DFT results

The (11-20) surface of SrPtAl2 (space group R-3m) (10.8 Å film) was studied in PET-OMat-S (machine-learned potential), where its surface energy γ equals 1.00 J/m².